First-principles data

reaction Mo((CH3)3CN)(N(CH3)2)* → Mo((CH3)3CN)* + N(CH3)2* on Mo(321)
functional: RPBE//rev-vdW-DF2
remark: this method puts whole depositions too far uphill; a ligand is bound by another atom than usual
ΔrE for separately adsorbed species: -0.75 eV

clean ruthenium (0001) surface, reaction Ru(PhEt)(Et-chd) → Ru(PhEt)* + Et-chd* (Ru(PhEt)(Et-chd) = (1-ethyl-1,4-cyclohexadiene)(ethylbenzene)ruthenium) at a full inhibitor layer of butanal (bound by butanal → C4H7O* + ½ H2; 3.8 per nm²), less one molecule per cell,, 1.57 nm² supercell
functional: optB88-vdW//r²SCAN+rVV10
remark: not checked against measurements; a spectator ligand has slipped on or left its metal; the inhibitors move aside, over an unknown barrier
E(adsorbed products) − E(separated reactants): -1.67 eV